Computed values

HSE06 (partly with r²SCAN force constants) + T-matrix and Boltzmann transport run on 4H-SiC (P63mc), interstitial Ni, 4H polytype, neutral, 1e20 defects/cm³, averaged over directions (remark: the same calculation in r2SCAN missed its lab check; from a small supercell, whose images affect the defect strongly) finished: lattice thermal conductivity κ_L at 200 K = 327 W/mK, lattice thermal conductivity κ_L at 400 K = 152 W/mK, lattice thermal conductivity κ_L at 600 K = 103 W/mK